Computed values

orthorhombic BaGa2Se4 in Cccm, orthorhombic by PET-OMat-S (machine-learned potential) => maximum zone-centre vibrational frequency of the computational cell 273.6 cm^-1
orthorhombic KRbLi2I4 in Amm2, orthorhombic by PET-MAD-S 1.6 (machine-learned potential) => maximum zone-centre vibrational frequency of the computational cell 311.0 cm^-1
rhombohedral Sr3As2O8 in R-3m, rhombohedral by r2SCAN => maximum zone-centre vibrational frequency of the computational cell 877.0 cm^-1
orthorhombic Sn in Cmce, orthorhombic by CHGNet 0.3.0 (machine-learned potential) (remark: doubtful: it relaxed to a cell whose proportions differ from the given one's by over 8%) => maximum zone-centre vibrational frequency of the computational cell 86.02 cm^-1